DFT results

[r2SCAN+rVV10] Bi3B5O12 [Pnma]: calculated least direct gap with spin-orbit coupling = 3.59 eV